Within r²SCAN, O6PbSnTi2 (space group P4/mmm, #123) is found to have a formation energy of -2.43 eV per atom.
Within r²SCAN, AgBa2InO4 (space group P4/mmm, #123) is found to have a formation energy of -2.06 eV per atom.
Ag2BeSnSe4 (space group I-42m) was studied in r²SCAN, where its formation energy equals -0.41 eV per atom.
Within r²SCAN, Cr2Ra3S6 (space group R-3c, #167) is found to have a formation energy of -1.72 eV per atom.
orthorhombic O6Ta2Zn was studied in HSE, where its formation energy equals -2.65 eV per atom.
CdIn2SnAs4 (space group I-42m) was studied in r2SCAN+rVV10, where its formation energy equals -0.27 eV per atom.
AsCs2Li2 (space group P-3m1, #164) was studied in rev-vdW-DF2, where its formation energy equals -0.47 eV per atom.
TeY2Zn (space group R-3m, #166) was studied in optB86b-vdW, where its formation energy equals -0.83 eV per atom.
Within r²SCAN, Fe2Ge3Tm3 (space group Cmcm, #63) is found to have a formation energy of -0.66 eV per atom.
Ga2Ir2Y (space group P4/nmm, #129) was studied in r²SCAN, where its formation energy equals -0.81 eV per atom.
Be4ReV (space group F-43m, #216) was studied in r²SCAN, where its formation energy equals -0.46 eV per atom.
Within r2SCAN+rVV10, Ga2SbSc5 (space group Cmcm, #63) is found to have a formation energy of -0.77 eV per atom.